Calculated properties

Within r²SCAN, Ca2Pt6Ge3 [P-62m] is found to have an unscreened Drude plasma energy of 3.39 eV, a lowest principal unscreened plasma frequency of 3.05 eV, a lowest volume plasmon energy Ep of 12.91 eV, a −ε′/ε″ (633 nm) of 0.00, a solar absorptivity of the opaque material of 44 % and a daylight transmission at 10 nm thickness of 27 %.
Within r²SCAN, IrGaGe [F-43m, #216] is found to have an Ir–Ga nearest-neighbor distance of 2.55 Å and an Ir–Ge nearest-neighbor distance of 2.55 Å.
Within r2SCAN+rVV10 shifted to the HSE06 gap, K2U2VSe6 [C2/m, #12] is found to have a nb(589 nm) of 0.88, a refractive index na at 589 nm of 3.23 and a n(589 nm, E ⊥ ab) of 2.21.
C6H16Br6N4O4Re [P-1, #2] was studied in r2SCAN+rVV10, where its on-site magnetic moment m_Re equals 1.98 μB.
Within r²SCAN, Y2Au4Ga3Al [P-4m2, #115] is found to have an imaginary dielectric function ε2 (interband only) at 3 eV of 10 and an imaginary dielectric function ε2 (interband only) at 5 eV of 6.9.
HfPd7Ga2 [I4/mmm, #139] was studied in r²SCAN, where its magnitude of the Ga quadrupole coupling constant equals 4.02 MHz and its maximum gallium nuclear quadrupole resonance (NQR) frequency equals 2.01 MHz.
C12H5Cl5 [P-1, #2] was studied in r2SCAN with spin–orbit coupling, where its r2SCAN-calculated gap including spin-orbit effects equals 3.64 eV.
Within r²SCAN, Y8Ni2Pd [C2/m, #12] is found to have a paramagnetic Curie–Weiss temperature of 59 K.
Within r²SCAN, Mn2Fe2Ru [C2/m, #12] is found to have a Vzz(Ru) of 3.61 ×10²¹ V/m², a η of the EFG at Ru of 0.43, a magnitude of the Ru quadrupole coupling constant of 40.2 MHz and a maximum ruthenium nuclear quadrupole resonance (NQR) frequency of 11.7 MHz.
Within r²SCAN, BaPt2Zn3 [Cmcm] is found to have a reflectivity at 450 nm of 50 %, a reflectivity at 550 nm of 60 %, a reflectivity at 633 nm of 60 % and a reflectivity at 650 nm of 60 %.
Within r²SCAN, LaMgAl [P6_3/mmc, #194] is found to have an average partial charge on lanthanum by Bader partitioning of 0.98 e, an average partial charge on magnesium by Bader partitioning of 1.03 e and an average partial charge on aluminum by Bader partitioning of -2.01 e.
RhAuSb6 [C2/m, #12] was studied in r2SCAN+rVV10, where its theoretical fundamental gap including spin–orbit effects equals 0.00 eV.
Within HSE, RbLi2(BH4)3 [P6_222, #180] is found to have a theoretical minimum direct band gap of 7.64 eV and a theoretical fundamental gap including spin–orbit effects of 7.64 eV.
Within r2SCAN+rVV10, PdN2F2 [C2/m, #12] is found to have an energy above hull (E_hull) of 128 meV per atom, a cohesive energy per atom of 3.91 eV atom⁻¹ and a theoretical density of 3.62 g/cm^3.
Within r2SCAN+rVV10, InSnSe2 [R-3m] is found to have a shear modulus μ of 19.0 GPa, a modulus of elasticity in tension of 51.5 GPa, a negative ratio of transverse to axial strain of 0.35, a theoretical density of 6.32 g/cm^3, a bulk modulus B of 58.0 GPa and an elastic anisotropy (universal index) of 1.7.
Within r²SCAN, zinc selenate [Cmcm, #63] is found to have an elastic constant C11 of 194 GPa, an elastic constant C12 of 59.4 GPa, an elastic constant C13 of 44.2 GPa, an elastic constant C22 of 108 GPa, an elastic constant C23 of 39.7 GPa and an elastic constant C33 of 87.7 GPa.
Within r²SCAN, TlPbO(AsO4) [C2/c, #15] is found to have a conduction-band effective mass at 7° from the c axis of 1.1 m0, an electron effective mass m* along a direction tilted 7° from the reciprocal axis a* of 2.1 m0 and an electron effective mass along b of 4.1 m0.
Within r²SCAN, NiRh4ZnIn2 [P4/mmm] is found to have an imaginary dielectric function ε2 (interband only) at 0.5 eV of 29, an imaginary dielectric function ε2 (interband only) at 0.75 eV of 38, an imaginary dielectric function ε2 (interband only) at 1 eV of 37, an imaginary dielectric function ε2 (interband only) at 1.25 eV of 35, an imaginary dielectric function ε2 (interband only) at 1.5 eV of 29 and an imaginary dielectric function ε2 (interband only) at 2 eV of 23.
Fe2Si2O7 [P2_1/c, #14] was studied in r2SCAN+U, where its average partial charge on iron by Bader partitioning equals 1.93 e, its average partial charge on silicon by Bader partitioning equals 3.33 e and its average partial charge on oxygen by Bader partitioning equals -1.50 e.
SrCu4Ge2 [Cmmm] was studied in r²SCAN, where its theoretical bandgap energy equals 0.00 eV.
Within r2SCAN+rVV10, C10H14CoN4O8 [P-1, #2] is found to have a mean combined spin moment of each Co atom and the polarization it induces of 3 μB.
Within r2SCAN+rVV10, SrY2Te4 [Cmcm, #63] is found to have a shear modulus μ of 21.7 GPa, a modulus of elasticity in tension of 56.2 GPa, a negative ratio of transverse to axial strain of 0.29, a theoretical density of 5.39 g/cm^3, a bulk modulus B of 45.1 GPa and an elastic anisotropy (universal index) of 0.47.
BaCa2Ir [Cmcm] was studied in r2SCAN+rVV10, where its real part of the dielectric function at 633 nm equals -0.97 and its imaginary part of the dielectric function at 633 nm equals 15.
Within r²SCAN, V4Rh5Zn [P4/mmm, #123] is found to have a magnetization M of 0.00 μ_B/atom.
Within r2SCAN+U+rVV10, römerite (Fe3(SO4)4·14H2O) is found to have a valence band edge splitting ΔEv between spin channels of 1.71 eV and an energy separation between the spin-up and spin-down conduction band minima of 3.39 eV.
Rh9IrZn2 [P4/mmm, #123] was studied in r²SCAN, where its unscreened Drude plasma energy equals 4.84 eV, its lowest principal unscreened plasma frequency equals 3.84 eV, its lowest volume plasmon energy Ep equals 22.29 eV, its −ε′/ε″ (633 nm) equals 0.91, its solar absorptivity of the opaque material equals 22 % and its daylight transmission at 10 nm thickness equals 13 %.
Within r²SCAN, Mg3Pd2Au2 [C2/m, #12] is found to have a reflectivity at 450 nm of 54 %, a reflectivity at 550 nm of 61 %, a reflectivity at 633 nm of 71 % and a reflectivity at 650 nm of 72 %.
Within r²SCAN, Ca2Pt6B [Fm-3m, #225] is found to have a reflectivity at 450 nm of 57 %, a reflectivity at 550 nm of 58 %, a reflectivity at 633 nm of 63 % and a reflectivity at 650 nm of 63 %.
Tl2InSbCl6 [R3, #146] was studied in r2SCAN with spin–orbit coupling, where its spin-orbit-induced spin splitting in the valence band equals 11 meV, its spin-splitting parameter α of the valence band equals 0.17 eV Å and its SOC-induced conduction-band spin splitting equals 33 meV.
Ca8Ga2Sn [C2/m, #12] was studied in r²SCAN, where its density of states at the Fermi energy equals 0.40 per eV per atom.
Within r2SCAN shifted to the HSE06 gap, SrCa2V2O8 [R-3m, #166] is found to have a direct absorption onset at α = 1 μm⁻¹ of 5.32 eV, a theoretical optical absorption onset relative to Eg of 0.25 eV, a direct absorption onset at α = 10 μm⁻¹ of 5.39 eV, a direct absorption coefficient at 589 nm of 0.00 per μm and an ideal solar cell efficiency η (thickness L = 0.5 μm, direct absorption) of 0.0 %.
Within r²SCAN, ScTl [P4/mmm, #123] is found to have a Bader volume averaged over Sc sites of 13.9 Å³ and a Bader volume averaged over Tl sites of 32.0 Å³.